Computed values

When In$_3$Ga$_3$P$_3$Sb$_2$As (Cm) is calculated with DFT (PBEsol), the ΔE$_{mix}$ vs. P1 InGaPAs and P1 InGaPSb is -6.526 meV atom⁻¹.